Computed values

Ti2AlC (R-3m), -1.5% biaxial strain in the (11-20) plane / HISS / electronic DOS in a window of about ±0.2 eV centered on the Fermi energy: 0.228 states/eV per atom / Fermi-surface average of vF: 6.182 10⁵ m/s / E_strain: 7.364 meV per atom / direction-averaged in-plane stress σip (positive for tension): -5.913 GPa
Al4 Ge1 O8 (No. 12) / DFT-r2SCAN / lattice parameter a: 11.73 angstrom / b: 2.911 angstrom / cell parameter along the c axis: 9.145 angstrom / volumetric mass density: 3.989 g/cm³ / avg. NN distance rNN: 1.793 angstrom / β (conventional cell): 124.6 deg [experiment: Al4 Ge1 O8 (phase not stated): density 3.63 g/cm³]
Mg4 Pb1 Se2 Te3 (No. 12) / DFT-PBEsol / volumetric mass density: 5.601 g/cm³ / avg. NN distance rNN: 2.837 angstrom / lattice parameter a: 13.80 angstrom / b: 4.132 angstrom / cell parameter along the c axis: 10.17 angstrom / β (conventional cell): 120.2 deg
Cd4STe3 (Amm2) / DFT-HSE06 / lattice parameter a: 4.524 angstrom / b: 9.058 angstrom / cell parameter along the c axis: 12.77 angstrom / volumetric mass density: 5.489 g/cm³ / avg. NN distance rNN: 2.699 angstrom
Hf2N2Se (P-3m1) / PET-MAD-S 1.6 (machine-learned potential) / volume: 15.0 Å3/atom
A15 tungsten, (001) plane strained biaxially by +1.5%, remaining dimensions unchanged / PET-OMat-S (machine-learned potential) / min. optical phonon freq. at Γ (imag. as negative): 93.85 cm⁻¹
Al4 Ba3 O9 (No. 166) / DFT-r2SCAN / min. optical phonon freq. at Γ (imag. as negative): 36.87 cm⁻¹ / average high-frequency dielectric constant: 3.829 / directionally averaged long-wavelength refractive index: 1.957 / optical anisotropy Δn (ne − no): 0.021
Ga1 Ni1 V4 (No. 65) / AM05 / electronic DOS in a window of about ±0.2 eV centered on the Fermi energy: 1.529 states/eV per atom
Al3 As5 B1 Ga1 (No. 160) / DFT-r2SCAN / E_form: -0.36 eV/atom
Al1 Fe1 Ni1 Ta1 (No. 216), fixed TaFeIrAl cell / DFT-PBEsol / electronic DOS in a window of about ±0.2 eV centered on the Fermi energy: 0.771 states/eV per atom / Fermi-surface average of vF: 2.351 10⁵ m/s / near-EF spin polarization: 6.51 % / largest atomic spin magnetic moment: 1.129 μB
Ba2 O5 Rb1 Ta1 (No. 71) / mBEEF / volume: 17.9 Å3/atom
Hf2 S1 Se5 Sn1 (No. 156) / PET-OMAD-S+D3(BJ) (machine-learned potential) / shear modulus (VRH average): 28.20 GPa / aggregate Young's modulus Y (VRH): 69.78 GPa / elastic stiffness c11: 118.5 GPa / elastic stiffness c12: 28.49 GPa / elastic stiffness c13: 18.14 GPa / elastic stiffness c33: 58.22 GPa
Al1 La2 Mg1 (No. 225) / DFT-r2SCAN / electronic DOS in a window of about ±0.2 eV centered on the Fermi energy: 0.762 states/eV per atom / Fermi-surface average of vF: 2.655 10⁵ m/s / orientationally averaged unscreened plasma frequency: 2.298 eV / ρ × λ (directional average): 29.07 10⁻¹⁶ Ω m²
F2 Ga2 Mo1 O8 W1 (No. 115), uniaxially strained by -1.6% along [100] / DFT-HSE06 / theoretical band gap Eg: 4.89 eV
Ga4 In1 N4 Sb1 (No. 8) / DFT-PBEsol / electronic DOS in a window of about ±0.4 eV centered on the Fermi energy: 0.150 states/eV per atom
Ba1 Mg1 S2 (No. 63) / DFT (LDA) / volume: 25.1 Å3/atom
Se6 Ti1 Zr1 (No. 6) / DFT (LDA) / electronic DOS in a window of about ±0.4 eV centered on the Fermi energy: 0.249 states/eV per atom
SiC (Imm2), +0.8% biaxial strain in the (100) plane / DFT-r2SCAN / longest Si–neighbour distance in the first coordination sphere: 1.935 angstrom / strain along the (100) plane normal: -0.179 %
Na5PS (P4/mmm) / DFT-PBEsol (remark: without LO-TO splitting) / highest-frequency Γ mode without LO–TO splitting: 237 cm⁻¹
Bi1 Mg1 O3 (No. 148) / DFT-PBEsol (remark: without LO-TO splitting) / highest-frequency Γ mode without LO–TO splitting: 551 cm⁻¹
Cl4 Cs2 F2 Ge1 (No. 139), under 1 GPa / DFT-r2SCAN (remark: without LO-TO splitting) / highest-frequency Γ mode without LO–TO splitting: 584 cm⁻¹
BaPtNiAs2 (I-4m2) / DFT-r2SCAN / volumetric mass density: 8.338 g/cm³ / avg. NN distance rNN: 2.652 angstrom / lattice parameter a: 4.245 angstrom / cell parameter along the c axis: 11.96 angstrom / average of the 4 shortest interatomic distances from the Pt site: 2.442 angstrom
Cd1 Mg3 S2 Te3 Zn1 (No. 8), (001) plane strained biaxially by -1.6% / HISS / theoretical direct gap Eg,dir: 2.564 eV
Mo1 Se4 Zn1 (No. 13) / DFT-PBEsol / E_form: -0.22 eV/atom